Simulation summary

Within LDA, Li3Nb3Fe2OsSn3 (Imm2) (remark: doubtful: it includes the strain energy of another functional's geometry) is found to have an enthalpy of mixing ΔH_mix from the F-43m end members LiNbFeSn and LiNbOsSn of 6.053 meV/atom.